{"formula": "Cu2GaAlO4", "sg": "P-3m1, #164", "xc": "PBEsol", "volume per atom [Å^3/atom]": 10.4}
{"formula": "thortveitite-type magnesium pyroarsenate", "case": "under uniaxial strain of -0.8% in the [100] direction", "xc": "PBEsol", "lowest zone-center optical phonon frequency (negative if imaginary) [cm-1]": -99.85, "relative permittivity εr (electronic contribution, averaged over directions)": 3.251, "directionally averaged long-wavelength refractive index": 1.803}
{"formula": "MgSiAs2O8", "sg": "Amm2, #38", "xc": "mBJ", "remark": "doubtful", "harmonic mean of the directional hole effective masses [m_e]": 3.663}
{"formula": "BiSb3Se3Te3", "sg": "R3m, #160", "xc": "B3LYP", "calculated smallest valence-to-conduction band gap at the same k-point [eV]": 0.945}
{"formula": "ScGe2SbTe5", "sg": "P3m1", "case": "+2% biaxial strain in the (0001) plane, other dimensions held", "xc": "LDA", "energy difference ΔE with respect to the unstrained lattice [meV atom⁻¹]": 7.618, "mean in-plane stress (negative in compression) [GPa]": 2.134}
{"formula": "MnFeCoNi9", "sg": "P4mm, #99", "xc": "PET-OMat-S (machine-learned potential)", "lowest zone-center optical phonon frequency (negative if imaginary) [cm-1]": 110.7}
{"formula": "MoCo2", "sg": "Fd-3m, #227", "xc": "PBE", "remark": "doubtful", "volume per atom [Å^3/atom]": 12.1}
{"formula": "Fe2Au3Ni3", "sg": "P-4m2, #115", "xc": "EAM (force field)", "volume per atom [Å^3/atom]": 13.4}
{"formula": "ScBi2AlO6", "sg": "R3, #146", "xc": "BLYP", "remark": "doubtful", "harmonic mean of the directional hole effective masses [m_e]": 1.937}
{"formula": "GeSiO4", "sg": "P21/c, #14", "xc": "SevenNet-l3i5 (machine-learned potential)", "volume per atom [Å^3/atom]": 8.8}
{"formula": "ZrTaSiGe", "sg": "Pmm2", "xc": "r2SCAN", "remark": "doubtful: it includes the strain energy of another functional's geometry", "ΔEf [eV/atom]": -0.35}
{"formula": "InGa5P3As3", "sg": "P3m1, #156", "xc": "PBE", "unit-cell edge length a [Å]": 4.031, "cell parameter along the c axis [Å]": 19.76, "crystal density [g cm⁻³]": 4.663, "mean nearest-neighbor separation [Å]": 2.430, "minimum first-shell distance around As [Å]": 2.475, "distance from arsenic to the furthest atom in its first coordination sphere [Å]": 2.664}
{"formula": "AsSbSe3", "case": "sheet", "xc": "PET-OMat-S+D3(BJ) (machine-learned potential)", "lowest zone-center optical phonon frequency (negative if imaginary) [cm-1]": 55.81}
{"formula": "SnSSe", "sg": "P3m1, #156", "case": "biaxial ε∥ = -1.6%, (0001) plane", "xc": "PBE+D3(BJ)", "unit-cell edge length a [Å]": 3.686, "cell parameter along the c axis [Å]": 24.03, "crystal density [g cm⁻³]": 5.396, "mean nearest-neighbor separation [Å]": 2.629, "minimum first-shell distance around Sn [Å]": 2.584, "distance from tin to the furthest atom in its first coordination sphere [Å]": 2.690}
{"formula": "Fe2Co3Pd3", "sg": "P4mm, #99", "xc": "PET-OMat-S (machine-learned potential)", "B0 [GPa]": 133}
{"formula": "ScNi5", "sg": "P6/mmm", "case": "-1.2% biaxial strain in the (10-10) plane", "xc": "PBE", "total magnetic moment per atom [μ_B/atom]": 0.24}
{"formula": "PdCrO2", "sg": "C2/m, #12", "case": "biaxial ε∥ = -1.5%, (001) plane", "xc": "PET-OMat-S (machine-learned potential)", "energy difference ΔE with respect to the unstrained lattice [meV atom⁻¹]": 4.733, "mean in-plane stress (negative in compression) [GPa]": -4.372}
{"formula": "MoW3", "sg": "Fm-3m, #225", "case": "biaxial ε∥ = +1%, (001) plane", "xc": "PBEsol", "remark": "doubtful: the k-mesh, or the interpolation on it, may be too coarse", "average DOS within approximately ±0.2 eV of the Fermi level [states/eV per atom]": 0.516, "avg. Fermi velocity vF [10⁵ m/s]": 5.354}
{"formula": "WPCl", "sg": "P-6m2, #187", "case": "P = 1 GPa", "xc": "PBE+D3(BJ)", "volume per atom [Å^3/atom]": 16.6}
{"formula": "WMoS4", "sg": "R3m, #160", "xc": "GFN1-xTB (tight binding)", "remark": "doubtful: it relaxed to a cell whose proportions differ from the given one's by over 8%", "me* [m_e]": 0.86}
{"formula": "KLaTi2O6", "sg": "P4/mmm", "case": "-1.6% biaxial strain in the (001) plane", "xc": "PBE", "unit-cell edge length a [Å]": 3.871, "cell parameter along the c axis [Å]": 7.985, "crystal density [g cm⁻³]": 5.132, "mean nearest-neighbor separation [Å]": 2.105, "minimum first-shell distance around La [Å]": 2.667, "distance from lanthanum to the furthest atom in its first coordination sphere [Å]": 2.737}
{"formula": "4H-gold", "sg": "P63/mmc, #194", "xc": "PBE", "average DOS within approximately ±0.2 eV of the Fermi level [states/eV per atom]": 0.297}
{"formula": "CaI2", "sg": "P63mc", "case": "on the lattice of CdI2", "xc": "PBE+D3(BJ)", "calculated band gap [eV]": 3.15, "observed": "unstrained CaI2 (P-3m1): band gap = 6.0 eV"}
{"formula": "HfZrGe2O8", "sg": "I-4", "case": "+2% biaxial strain in the (001) plane, other dimensions held", "xc": "PBE", "calculated band gap [eV]": 3.63}